First-principles data

compound & space group & method & result \\
\hline
YScAl4N6 & Cm & DFT-r2SCAN & average distance d_avg from Sc to the 6 nearest atoms 2.187 Å; average distance d_avg from Al to the 6 nearest atoms 2.129 Å \\
ScAl4InN6 & C2/m & DFT-r2SCAN & average distance d_avg from Sc to the 6 nearest atoms 2.192 Å; average distance d_avg from Al to the 6 nearest atoms 2.093 Å \\
Sc2Al3InN6 & Cm & DFT-PBE & average distance d_avg from Sc to the 6 nearest atoms 2.203 Å; average distance d_avg from Al to the 6 nearest atoms 2.149 Å \\
BiSc2SbSe2Te4 & Pm & DFT-PBE & average distance d_avg from Sc to the 6 nearest atoms 2.948 Å \\
YSc2Al2N5 & C2/m & DFT-PBEsol & average distance d_avg from Sc to the 6 nearest atoms 2.222 Å; average distance d_avg from Al to the 6 nearest atoms 2.146 Å \\
Hf2ScN3 & Immm & DFT-PBEsol & average distance d_avg from Sc to the 6 nearest atoms 2.247 Å \\
ScAl5In2N8 & P2/m & DFT-PBEsol & average distance d_avg from Sc to the 6 nearest atoms 2.177 Å; average distance d_avg from Al to the 6 nearest atoms 2.078 Å \\
ScInO3 & Pna21 & DFT-r2SCAN & average distance d_avg from Sc to the 6 nearest atoms 2.138 Å \\